Computed values

Calculations on the (10-10) hexagonal Ag<sub>2</sub>Th surface [P6/mmm, #191] with PBE yield an E<sub>surf</sub> of 1.2 J/m2.
Calculations on the (001) surface of CaMgSi [I4/mmm] with r2SCAN yield an E<sub>surf</sub> of 0.6 J/m2.
Calculations on the (001) orthorhombic Ga<sub>2</sub>YCa surface [Pmmn, #59] with PBE yield an E<sub>surf</sub> of 0.5 J/m2.
Calculations on the (221) cubic RhBiTe surface [P2<sub>1</sub>3, #198] with r²SCAN+rVV10 (remark: may be polar) yield an E<sub>surf</sub> of 1.1 J/m2.
Calculations on the (11-20) hexagonal Au<sub>2</sub>Nb surface [P6/mmm, #191] with r2SCAN yield an E<sub>surf</sub> of 1.9 J/m2.
Calculations on the (110) surface of SmMg2Si2 [P4/mmm] with r2SCAN yield an E<sub>surf</sub> of 1.1 J/m2.
Calculations on the (01-12) trigonal Sr<sub>2</sub>SF<sub>2</sub> surface [P-3m1, #164] with r2SCAN yield an E<sub>surf</sub> of 0.5 J/m2.
Calculations on the (001) tetragonal Ru<sub>3</sub>Ta<sub>6</sub>La surface [P4/mmm, #123] with r2SCAN yield an E<sub>surf</sub> of 0.7 J/m2.
Calculations on the (001) surface of CaFeIrSi2 [I-4m2] (another cut, no spin) with r2SCAN yield an E<sub>surf</sub> of 1.4 J/m2.
With r²SCAN+rVV10, we obtain for the (100) orthorhombic AlBe<sub>2</sub>CsS<sub>4</sub> surface [Ima2, #46] (same facet, different termination) (remark: may be polar) an E<sub>surf</sub> of 0.7 J/m2.
Calculations on the (001) orthorhombic MgBa<sub>3</sub>S<sub>3</sub>Cl<sub>2</sub> surface [Pnma, #62] with r²SCAN+rVV10 yield an E<sub>surf</sub> of 0.5 J/m2.
Calculations on the (0001) hexagonal Cu<sub>5</sub>Ca surface [P6/mmm, #191] with r2SCAN yield an E<sub>surf</sub> of 1.4 J/m2.
Calculations on the (001) surface of Rb2CuHS2 [P21/m] (another cut) with r²SCAN+rVV10 yield an E<sub>surf</sub> of 0.2 J/m2.
Calculations on the (10-11) surface of LiY2Rh3 [R-3m] with r2SCAN yield an E<sub>surf</sub> of 1.5 J/m2.
Calculations on the (100) monoclinic VNbCs<sub>2</sub>O<sub>6</sub> surface [P2<sub>1</sub>/m, #11] with r²SCAN+rVV10 yield an E<sub>surf</sub> of 0.4 J/m2.
Calculations on the (103) surface of DyPdAuSi2 [I-4m2] with r2SCAN yield an E<sub>surf</sub> of 1.3 J/m2.
With PBE, we obtain for the (121) orthorhombic Cu<sub>2</sub>Ca surface [Imma, #74] an E<sub>surf</sub> of 0.8 J/m2.
With r²SCAN+rVV10, we obtain for the (100) fluoroperovskite cesium calcium fluoride surface (same facet, different termination) an E<sub>surf</sub> of 0.7 J/m2.
With r2SCAN, we obtain for the (111) orthorhombic NiZrH surface [Cmcm, #63] (ISPIN = 1) an E<sub>surf</sub> of 1.7 J/m2.
With r²SCAN+rVV10, we obtain for the (10-12) hexagonal BiCuYb surface [P6<sub>3</sub>mc, #186] an E<sub>surf</sub> of 0.9 J/m2.
Calculations on the (0001) trigonal MoBS<sub>3</sub> surface [P-3m1, #164] with r²SCAN+rVV10 yield an E<sub>surf</sub> of 0.1 J/m2.
Calculations on the (100) surface of Ra3SbO [Pm-3m] with r²SCAN+rVV10 yield an E<sub>surf</sub> of 0.3 J/m2.
Calculations on the (100) tetragonal CuMg<sub>2</sub>Sb<sub>2</sub> surface [I-42d, #122] with r2SCAN yield an E<sub>surf</sub> of 0.7 J/m2.
Calculations on the (001) surface of RbIr2Si2 [I4/mmm] (another cut) with r2SCAN yield an E<sub>surf</sub> of 0.6 J/m2.